DFT results

Crystal, Space group, Case, Method, Remark, Principal value of A(²⁵Mg) with the lowest magnitude [MHz], Magnesium-25 hyperfine interaction along the principal axis of second-strongest coupling [MHz], Largest-magnitude principal value of the ²⁵Mg hyperfine tensor [MHz]
MgO, Fm-3m, "Ga on Mg's site next to a vacancy of O, charge 0, spin 1/2, about C4v symmetry, nucleus: Mg with 5 O at 2.06 to 2.11 Å, 4.03 Å from the atom with the most spin", DFT-HSE06, the isotropic part lacks core polarization, -40.5, -40.5, -48.0